Calculations on interstitial C in tetragonal HfO2 [P42/nmc] with r2SCAN yield a minimum C–O interatomic distance in charge state +4 of 1.37 Å, a minimum C–O interatomic distance in charge state +2 of 1.29 Å and a minimum C–O interatomic distance in charge state 0 of 1.43 Å. Calculations on substitutional C on the Ti site in rutile (TiO2) with DD-RSH-CAM yield a minimum C–O interatomic distance in charge state +4 of 1.28 Å, an off-center distance of the C dopant, charge state +4 of 1.15 Å, a minimum C–O interatomic distance in charge state 0 of 1.28 Å and an off-center distance of the C dopant, charge state 0 of 1.13 Å.